Calculated properties

the Σ3 (112)[1-10] symmetric tilt grain boundary in CsCl-type NiAl (pulled along its normal at 0 K with the lateral lattice held, 44-site bicrystal 4.0 Å across at its narrowest with boundaries 13 Å apart, 450 eV cutoff, strain counted from the clean bicrystal's length, tension positive) was studied in PBEsol, where its tensile stress at 14.25% strain equals 23.5 GPa and its tensile stress at 15% strain equals 21.3 GPa.
fcc Cu Σ5 (210)[001] symmetric tilt GB with N on an interstitial site (one nitrogen atom for every 0.14 nm² of grain boundary, elongated normal to it at 0 K with transverse dimensions constrained, 30-site bicrystal of least width 3.6 Å, boundaries separated by 12 Å, strain based on the clean bicrystal's length, positive values tensile) was studied in PBEsol (remark: a rearranged structure's, as it has already given way in part), where its tensile stress at 33% strain equals 17.7 GPa, its tensile stress at 33.75% strain equals 15.6 GPa, its tensile stress at 34.5% strain equals 14.6 GPa, its tensile stress at 36% strain equals 14.0 GPa, its tensile stress at 39% strain equals 15.5 GPa and its tensile stress at 42% strain equals 16.0 GPa.